Simulation summary

crystal & system & functional & remark & result \\
\hline
a 6-atom Re cluster on a free monolayer of MoS2, with one top S in 16 missing & lowest form found, unreacted with the surface & rev-vdW-DF2 & the same calculation in r2SCAN+rVV10 missed its lab check; each separated part has a vacancy of its own; rests on an intact structure that is metastable against reacting with the surface & E_(N−1) + E$_1$ − E$_N$ (adsorbed clusters and isolated adatom) 2.01 eV; binding energy relative to separate adsorbed clusters of 4 and 2 atoms (positive if bound) 2.18 eV; binding energy relative to separate adsorbed clusters of 3 and 3 atoms (positive if bound) 4.19 eV \\
clean m-WO$_3$(001) surface with an adsorbed Mo_3 cluster & lowest total energy among the structures sampled, no cluster-surface reaction & r²SCAN+rVV10 & this method missed its lab check; an atom lies within the surface; may include a change of the surface itself; includes a change of depth between the clusters; rests on an intact structure that is metastable against reacting with the surface & E_(N−1) + E$_1$ − E$_N$ (adsorbed clusters and isolated adatom) -0.13 eV \\